thermal atomic layer deposition of Rh on Rh(111) using [RhCl(PF3)2]2, O2 and NH3, pulsed in that order (doses: 10 Pa for 2 s then 100 Pa for 10 s then 100 Pa for 10 s, with 5 s purges) was studied in a mean-field microkinetic model on optB88-vdW//rev-vdW-DF2 (worse than guessing on published processes) (remark: this model missed its lab check; no growth of Rh; that may be false, as this functional puts deposition too far uphill), where its net Rh deposition per ALD cycle at 100 °C equals 0.00 atoms/nm².